## theta-alumina, aluminum-site vacancy, charge -1, spin 1, on the Al site with 4 O at a mean 1.77 Å, about C2h symmetry, nucleus: Al with 4 O at 1.75 to 1.80 Å, 3.12 Å from the atom with the most spin, mean of 4 alike
r2SCAN on HSE06 geometries results
²⁷Al quadrupolar coupling constant: 5.60 MHz
N↑ − N↓ in the atom's Voronoi cell: -0.001 electrons

## wurtzite AlN (space group P63mc), interstitial N, charge -2, spin 1/2, about Cs symmetry, nucleus: Al with 5 N at 1.92 to 2.06 Å, 1.97 Å from the atom with the most spin
r2SCAN on HSE06 geometries results
remark: this charge is never the stable one; the sign means little, as η is near 1
²⁷Al quadrupolar coupling constant: 0.79 MHz